compound	space group	case	functional	remark	result
molybdenum on the nitrogen site in freestanding monolayer h-BN	-	-	HSE06 hybrid DFT	such values missed their lab check	(+/0) thermodynamic transition level above the valence band edge 0.94 eV; defect level ε(+1/0) with respect to the vacuum level -5.62 eV; (0/-) thermodynamic transition level above the valence band edge 4.42 eV; defect level ε(0/-1) with respect to the vacuum level -2.14 eV
wurtzite AlN	-	Pt$_{Al}$, charge-neutral, N↑ − N↓ = 3	r2SCAN + T-matrix	not checked against measurements; leaves out scattering by the defect's spin or reorientation	lowest frequency of resonant phonon scattering, identified from phase shifts, sharp or broad 2.2 THz
amorphous In-Ga-Zn-O (In:Ga:Zn = 3:2:1)	-	O atom (bonded to 3 In at 2.04 to 2.14 Å), pristine, quenched model 8	HSE06 on r2SCAN geometries	such values missed their lab check; a learned potential made the glass	¹⁷O quadrupole coupling C_Q (eQV_zz/h) 5.16 MHz
amorphous HfAl2O5	-	reaction Al-O + H2 → Al-H + H-O of one molecule with one Al-O bond, at one 1.66 Å bond picked for a low transition state, with the attacked Al bonded to 4 O, and the leaving O to 2 Al at an angle of 139° to the bond, at the transition state	r2SCAN+rVV10	a learned potential made the glass; other bonds change too; the attacked bond doesn't fully break	Bader charge on the attacked Al atom 2.49 e; QTAIM charge of the leaving O atom -1.54 e; Bader charge q of the attacking H from the incoming molecule -0.72 e; partial charge (Bader) on the transferred H 0.65 e
hydrolysis of the Si–O bond in the SiO$_{2}$ cluster model Si(OSiH$_{3}$)(OH)$_{2}$-OH by H2O in aqueous solution	-	associative pathway in pure water, 3 extra explicit H2O	DLPNO-CCSD(T)/CBS//B3LYP-D4 plus ωB97M-V/SMD solvation	this method missed its lab check	relative Gibbs energy of the pre-reactive complex (25 °C, separated reactants as zero) 13.7 kJ/mol; activation free energy from the separated reactants to the first transition state (Si–O bond formation) at 25 °C 60.6 kJ/mol; Gibbs free energy of the first intermediate (adduct) relative to the separated reactants at 25 °C 60.1 kJ/mol; second-intermediate free energy referenced to the free reactants (adduct, 25 °C) 94.4 kJ/mol; G$_{rel}$ of the 3rd intermediate (adduct, T = 25 °C, zero at isolated reactants) 54.9 kJ/mol; free energy of the Si–O bond-breaking transition state TS4 relative to the isolated reactants at 25 °C 60.2 kJ/mol
wurtzite GaN	P6$_{3}$mc, #186	B$_{Ga}$-Mn$_{Ga}$ complex, charge +2, spin 1, about Cs symmetry, nucleus: Ga with 4 N at 1.93 to 2.01 Å, 3.18 Å from the atom with the most spin, mean of 2 alike	HSE06 hybrid DFT	the isotropic part lacks core polarization	gallium-69 hyperfine parameter along the principal axis of weakest coupling 26.3 MHz; intermediate-magnitude principal value of the ⁶⁹Ga hyperfine tensor 26.8 MHz; largest-magnitude principal value of the ⁶⁹Ga hyperfine tensor 33.0 MHz
SiO$_{2}$(101) surface (α-cristobalite) bearing 4.9 OH/nm² as single silanols	-	reaction O-SiH2(NEt2)* + O3 → O-SiH(NEt2)(OOOH)* (oxidant's insertion; following O-H* + SiH2(NEt2)2 → O-SiH2(NEt2)* + HNEt2; the grafted Si is bonded to one O of the surface), slab model with a 1.63 nm² lateral cell	r2SCAN+rVV10	-	zero-point energy correction to the activation energy from the adsorbed state -0.09 eV; zero-point correction to E$_{TS}$, with the separated reactants as the zero of energy -0.04 eV; zero-point vibrational contribution to ΔE$_{ads}$ in the pre-reaction state 0.05 eV; ZPE(product) − ZPE(separated reactants) 0.18 eV
Si$_{27}$C$_{18}$O$_{45}$H$_{54}$ model of porous organosilicate glass (SiCOH) with two methyls for every three silicon atoms	-	reaction Si-CH3 + CH3OH → Si-OCH3 + CH4 of one molecule with one Si-CH3 bond, attack at the Si of one SiO3C1 unit, 1.83 Å bond taken as typical, leaving C attached to 3 H and 1 Si at 110°, 110° and 112° to this bond	transition-state theory on r2SCAN+rVV10	not checked against measurements; the glass is a bond-switching model; no tunnelling or back reaction	log10 of the frequency factor in s⁻¹ at 900 °C, zero-point term included 12.0